## Ti diffusion along the coincidence-site-lattice interface between Ru(0001) and N-terminated TiN(111), 16:13 supercell match, relative rotation 13.9°, with the strain (0.3% and 0.3%) applied to TiN
RPBE results
remark: the same calculation in r2SCAN missed its lab check; an idealized interface
energy barrier for migration along [2-1-10] of the pair formed by Ti on a Ru site and a Ru vacancy: 2.48 eV
energy barrier for migration along [01-10] of the pair formed by Ti on a Ru site and a Ru vacancy: 2.48 eV